DFT results

formula  symmetry  functional  E_form [eV/atom]
hexagonal GaTaSc2C2  P63/mmc  DFT (r2SCAN)  -0.74